Computed values

peroxide defect formed by hole self-trapping (charge state +2) in a-InGaZnO₄ (cooling rate 3 K/ps), localized within a few Å of a VBM O site, initial d(O–Zn) = 1.89, 1.94, 1.99, 2.10 Å
functional: r²SCAN
remark: a learned potential made the glass; not checked against measurements, and a related check on crystals missed; a single hole may be bound too weakly; one site in one model; a lower form of another sort isn't counted; the holes would rather be in the valence band
effective correlation energy U: -1.20 eV